First-principles data

crystal & space group & system & theory & remark & result \\
\hline
Cu$_{2}$O(100) slab with 5.6 bridge-bonded OH per nm² (native Cu oxide model) & - & bis(ethylcyclopentadienyl)ruthenium adsorbed on a full inhibitor layer of acetic acid (bound by AcOH + OH* → C2H3O2* + H2O; 5.6 per nm²), supercell area of 1.43 nm² & HSE06-D3(BJ)//r2SCAN+rVV10 & not checked against measurements & adsorption energy of the intact molecule, negative when bound -0.65 eV \\
lanthanum ditelluride & No. 28 & r²SCAN geometry, b < a < c setting & HSE06 & without dispersion, so weakly bound layers or chains may lie too far apart; its Fermi surface is small, so slight doping could change this greatly & mean Fermi velocity v$_{F}$ 3.79 ×10⁵ m/s \\
4H-silicon carbide & - & B interstitial defect, net magnetization 0 μB (q = +3), 1 μB (q = +2), metastable geometry for q = +2 & DD-r2SCAN & one vibration describes it poorly; such barriers missed their lab check, and real ones can be far lower & classical hole capture barrier at charge +2 from the configuration coordinate diagram 0.19 eV \\
the aqueous oxidation of the Si-H bond of Si(SiH3)F2-H (a cluster model of silicon) by peracetic acid & - & 3 further explicit waters, etchant at 1 mol/L, multistep oxidation & PBE0-D3(BJ)/SMD//B3LYP-D4 & this method missed its lab check & largest free energy barrier at 25 °C measured from the reactants or any preceding minimum 57.3 kJ mol⁻¹; base-10 logarithm of the per-bond Eyring rate in s⁻¹ at 25 °C and an etchant concentration of 1 mol L⁻¹ 2.8 \\
NH$_{2}$ adsorbed on Hf/N-terminated HfN(100) & - & A = 1.03 nm² & r2SCAN+rVV10//rev-vdW-DF2 & not checked against measurements; the surface itself rearranges; the program warned about an electronic state & E$_{form}$ per adsorbate (mean, 12.7 nm⁻², reference states NH$_{3}$(g), H$_{2}$(g)) -1.12 eV; E$_{form}$ per adsorbate (mean, 13.6 nm⁻², reference states NH$_{3}$(g), H$_{2}$(g)) -0.93 eV; E$_{form}$ per adsorbate (mean, 14.6 nm⁻², reference states NH$_{3}$(g), H$_{2}$(g)) -0.73 eV \\
half-Heusler MgCuSb & F-43m & r2SCAN structure & PBEsol + Boltzmann transport with a constant relaxation time & the same calculation in r2SCAN missed its lab check on Hall coefficients for a constant mean free path & ordinary Hall coefficient for ω$_{cτ}$ ≪ 1 at 295 K (R$_{H}$ < 0 for electrons) 5.18 ×10⁻¹⁰ m³/C \\
isolated slab with 8 metal-atom layers built from bulk P21/c Hf$_{0.5}$Zr$_{0.5}$O$_{2}$ in the (110) orientation & - & ordering: alternating Hf/Zr planes, surface substitution: O → NH, 1 per face per cell, cell area: 38 Å² & r2SCAN+rVV10 & not checked against measurements; sensitive to the arrangement of H & separation of cation layers 7 and 8 (layer 1 at the face with the higher vacuum level) 1.289 Å \\
molybdenum disilicide & No. 139 & free-standing wire, 1.06 nm across and running along [100],, wire stoichiometry Mo$_{7}$Si$_{14}$, 21 atoms in the 1D unit cell & PBEsol on rescaled r2SCAN geometries & this method missed its lab check on elements' work functions & WF 4.74 eV \\
wurtzite gallium nitride & No. 186 & complex formed by Si replacing Ga and a Ga vacancy, in the lowest-energy configuration along its migration path & r2SCAN & a rival form or path lies close; not checked against measurements & lowest diagonal component of the elastic dipole tensor in its principal axes, for charge state -2 and a Fermi level at the valence band edge (positive if it swells the crystal) -5.6 eV; elastic dipole P$_{mid}$ (intermediate eigenvalue, positive for outward expansion of the crystal), charge -2, E$_{F}$ = VBM -5.3 eV; maximum eigenvalue of the elastic dipole tensor P$_{ij}$ for q = -2 and E$_{F}$ = E$_{VBM}$ (positive = expansive) 0.8 eV \\
amorphous Ga$_{2}$O$_{3}$ (a-Ga$_{2}$O$_{3}$) & - & Ga atom (bonded to 5 O; to 4 O without the defect; 3.88 Å from the defect) at an O vacancy (charge +2; the missing O was bonded to 3 Ga; nearest metals Ga at 2.1 Å, Ga at 2.4 Å, Ga at 3.0 Å, Ga at 3.2 Å and Ga at 3.5 Å) & LAK on r2SCAN geometries & such values missed their lab check; a learned potential made the glass; the structure isn't a minimum in HSE06; includes a lasting rearrangement of the glass & C_Q (e²qQ/h) of ⁷¹Ga 17.0 MHz \\
gaseous MoO2Cl & - & name: chlorodioxomolybdenum & B2GP-PLYP-D3(BJ)//ωB97X-D3(BJ) & not checked against measurements & vertical ionization potential 9.26 eV; adiabatic ionisation potential (AIP) 9.06 eV; EA_v 2.00 eV \\
gas-phase dissociative electron attachment e⁻ + Cu(OH)(dmap) → Cu(dmap) + OH⁻ & - & dmap: 1-dimethylamino-2-propoxo & r2SCAN-D4//ωB97X-D3(BJ) & not checked against measurements & 0 K thermochemical limit for the reaction 2.03 eV \\
Ta on the Al site at the Σ3 (112)[1-10] symmetric tilt grain boundary of CsCl-type RuAl & - & 4.59 at/nm² of solute & LAK + Landauer transport & the same calculation in r2SCAN missed its lab check on pure metals' clean boundaries; may not be converged & added area-specific resistance vs. the undoped boundary 0.225 fΩ m²; resistance–area product (RA) 0.922 fΩ m²; average probability of electron reflection 55.7 %; G/A (Landauer) 0.6041 ×10¹⁵ S/m² \\
CuAu-type MgIn & - & at the r2SCAN equilibrium geometry & HSE06 & - & ρ₀λ product along a (constant mean free path approximation) 7.61 ×10⁻¹⁶ Ω m²; resistivity–mean free path product for transport along c, constant-λ approximation 8.65 ×10⁻¹⁶ Ω m²; resistivity-mean free path product ρλ in the constant-λ approximation (from the orientationally averaged conductivity) 7.93 ×10⁻¹⁶ Ω m² \\
dried amorphous SiO2, with strained, exposed Si and 1.4 free OH per nm² & - & reaction O-H* + Ge2H6 → O-GeH3* + GeH4, 1.45 nm² cell, gas at 10 Pa & transition-state theory on ωB97M-V//r2SCAN+rVV10 & r2SCAN+rVV10 missed its lab check on sticking probabilities; one patch of a glass that a learned potential made; the slab has a lower form; with estimated vibrations & log10 of the net rate per site in s⁻¹ at 150 °C, ignoring competing reactions -22.0; log10 of the net rate per site in s⁻¹ at 250 °C, ignoring competing reactions -18.0; log10 of the net rate per site in s⁻¹ at 350 °C, ignoring competing reactions -15.2; log10 of the net rate per site in s⁻¹ at 450 °C, ignoring competing reactions -13.2 \\
amorphous In-Ga oxide (In:Ga = 1:5) & - & O atom (bonded to 1 In and 2 Ga; 2.55 Å from the defect) at interstitial H (charge -1; as H on metal; nearest metals Ga at 1.7 Å, In at 2.3 Å, Ga at 2.5 Å, In at 2.8 Å and In at 3.1 Å) & LAK on r2SCAN geometries & such values missed their lab check; a learned potential made the glass; usually not the lowest form at this charge & ¹⁷O quadrupole coupling C_Q (eQV_zz/h) 3.52 MHz \\
loss of one B atom from adsorbed BBB to the surface, forming B2* and B*, on Si-terminated TaSi$_{2}$(10-12) & - & - & harmonic transition-state theory on RPBE//rev-vdW-DF2 & the surface itself rearranges; the saddle has no imaginary mode on a rigid slab & log10 k$_{f}$(200 °C) in s⁻¹ 8.4; log10 k$_{f}$(300 °C) in s⁻¹ 9.2; log10 k$_{f}$(400 °C) in s⁻¹ 9.7 \\
8-formula-unit perovskite SrHfO$_{3}$ cell containing 1 Hf in place of Sr and 1 vacant Sr site & - & lowest arrangement found, stress-free, space group Pmm2, pseudocubic axes a ≤ b ≤ c & PBEsol on r2SCAN+rVV10 geometries & this method missed its lab check & high-frequency dielectric constant along a 4.47; b-axis optical permittivity 4.38; optical-frequency dielectric constant for E ∥ c 4.41 \\
Si(100)-(2×1), with one H on each dimer atom & - & reaction Si-H* + Hf(NEtMe)4 → Si-NEtMe* + HfH(NEtMe)3 (ligand's swap with surface hydrogen), 1.18 nm² cell & RPBE//r2SCAN+rVV10 & not checked against measurements & E$_{ads}$ of the unreacted molecule (negative = bound) 0.66 eV; E$_{rxn}$ (separated products vs. separated reactants) 0.68 eV; reaction energy ΔE, separated reactants → adsorbed products (before desorption) 1.98 eV; energy of desorption of the gaseous product -1.30 eV \\
hydrogenated amorphous silicon carbonitride (SiCN:H) with 39% H (modelled as Si36N22C28H54) & - & one NH3 molecule, at one cell's bottleneck, in a ring of 12 Si, 5 C and 7 N atoms, centred 1.38 Å from the nearest atom of the undisturbed glass, closest contact H to H 1.83 Å & rev-vdW-DF2 on r2SCAN+rVV10 geometries & not checked against measurements; the glass is a bond-switching model; a lower path may be missing & energy barrier for permeation from the gas phase to the highest saddle point on the most favourable path through the glass 1.29 eV; energy barrier for diffusion along the easiest path through the glass (highest point minus lowest-energy site) 1.82 eV \\
a-In-Ga-O (cation ratio In:Ga = 1:2) & - & In atom (neighbours O at 2.04, 2.13, 2.13, 2.15 and 2.16 Å; nearest metal Ga at 3.01 Å; 4.63 Å from the defect) at an O vacancy (charge +1; the missing O was bonded to 3 Ga; nearest metals Ga at 1.8 Å, Ga at 2.0 Å, Ga at 2.2 Å, In at 3.3 Å and Ga at 3.4 Å) & r2SCAN & not checked against measurements; a learned potential made the glass; this method's Ga and In couplings were 30 to 70% too small in two measured radicals; the isotropic part lacks core polarization; this form is never the stable one in HSE06 & isotropic hyperfine parameter a for In-115 78.6 MHz; ¹¹⁵In HFCC (smallest-magnitude principal component) 76.2 MHz; second-strongest principal hyperfine coupling to the indium-115 nucleus 76.5 MHz; strongest principal hyperfine coupling to the indium-115 nucleus 83.2 MHz \\
gas-phase reaction AlMe2Cl + H2O → AlMe2(OH) + HCl & - & - & ωB97M-V & - & imaginary frequency of the transition state (absolute value) 162 cm^-1; internuclear distance of the partially broken O-H bond in the activated complex 1.609 Å; internuclear distance of the partially broken Al-Cl bond in the activated complex 2.668 Å; d(Cl-H) of the forming bond in the transition state 1.358 Å; d(Al-O) of the forming bond in the transition state 1.776 Å \\
an isolated pair of neutral Mo and Ba atoms & - & lowest electronic state found, head-on collision, by centre-of-mass energy & scalar-relativistic LDA & not checked against measurements & minimum interatomic separation R$_{min}$ in a collision at 1000 eV 0.711 Å; minimum interatomic separation R$_{min}$ in a collision at 3000 eV 0.512 Å \\
cyclo[CH2CH2CH2CHCH] adsorbed on Si/Ti-terminated C54-TiSi2(131) (axes a < b < c) & - & - & rev-vdW-DF2 & - & nearest surface Si distance from adsorbate C 1.94 Å; nearest surface Ti distance from adsorbate C 2.59 Å; nearest surface Ti distance from adsorbate H 2.13 Å; maximum C-C bond length within the adsorbate 1.55 Å \\
titanium aluminum nitride (TiAlN$_{2}$) & No. 141 & Ru diffusion by exchange with a vacancy, alloy with ordered site occupancy, diffusing atom at a N lattice site, forming a pair with a missing N atom & r2SCAN & this method missed its lab check; a lower path may be missing & activation energy of diffusion at a fixed vacancy concentration 2.52 eV \\
loss of one Cl atom from adsorbed Ta(CH$_{3}$)$_{3}$Cl to the surface, forming Ta(CH$_{3}$)$_{3}$* and Cl*, on Al-terminated Al$_{3}$Ta(110) & - & - & RPBE//rev-vdW-DF2 & this method puts whole depositions too far uphill & reaction energy at infinite separation of the adsorbed species 0.12 eV \\
gaseous NiCp⁺ & - & triplet, cation of: (cyclopentadienyl)nickel & ωB97X-D3(BJ) & - & Hirshfeld charge on Ni 0.63 e; cyclopentadienyl Hirshfeld charge q(Cp) 0.37 e; Hirshfeld spin on Ni 1.38; Cp spin population (Hirshfeld) 0.62 \\
gaseous NbS2 & - & name: niobium disulfide & B2GP-PLYP-D3(BJ)//ωB97X-D3(BJ) & not checked against measurements & vertical ionization potential 7.62 eV; adiabatic ionisation potential (AIP) 7.67 eV; EA_v 1.75 eV; adiabatic electron affinity 1.97 eV; vertical detachment energy (VDE) of the anion 2.25 eV \\
diffusion of the interstitial O along the (211) twin boundary in C11b WSi2 & - & - & r2SCAN & not checked against measurements & ΔE$_{m}$ ([1-20]) 1.26 eV; ΔE$_{m}$ ([21-5]) 1.26 eV; lowest-direction migration energy relative to bulk 0.31 eV; migration barrier in the easiest direction minus the bulk's, plus the segregation energy -2.05 eV \\
β-Si3N4(0001) with 6.0 NH2 and 6.0 NH per nm² & - & band of the antisymmetric N-H stretch of weakly hydrogen-bonded NH2 bonded to Si (2 modes per cell) at the reacting site after the step N-MoF5* + N2H4 → N-MoF4(NHNH2)* + HF (earlier: MoF6 binds at N-H and loses F as HF; one surface proton had also moved), 1.5 nm² cell & rev-vdW-DF2 & not checked against measurements; the product may have lower forms & IR intensity per cell with the field normal to the surface 4.0 km/mol \\
the reaction SiH2OC(CH3)(CHC(CH3)(O))* → SiHOC(CH3)(CHC(CH3)(O))* + H* on Si-terminated MnP-type RhSi(011) (axes b < a < c) & - & - & harmonic transition-state theory on RPBE//rev-vdW-DF2 & - & log10 k$_{f}$(200 °C) in s⁻¹ 12.2; log10 k$_{f}$(300 °C) in s⁻¹ 12.4; log10 k$_{f}$(400 °C) in s⁻¹ 12.6; log10 of the reverse rate coefficient in s⁻¹ per surface site at 300 °C, for unit coverages of the reacting species 9.9 \\
amorphous In-Ga-Zn oxide (In:Ga:Zn = 1:1:4) & - & H atom (neighbours Zn at 1.78 Å (which has 4 O), Zn at 1.79 Å (3 O); nearest O at 2.38 and 2.42 Å) with the most spin in its sphere at interstitial H (charge 0; as H on metal; nearest metals Zn at 1.8 Å, Zn at 1.8 Å, Ga at 3.1 Å, In at 3.1 Å and Zn at 3.2 Å) & LAK on r2SCAN geometries & a learned potential made the glass; the structure isn't a minimum in HSE06; this form is never the stable one in HSE06 & Fermi contact term of the ¹H hyperfine interaction 676 MHz; smallest-magnitude principal value of the ¹H hyperfine tensor 673 MHz; principal hyperfine parameter A$_{ii}$ of ¹H (second largest in magnitude) 676 MHz; ¹H A-tensor principal value (largest by absolute value) 677 MHz \\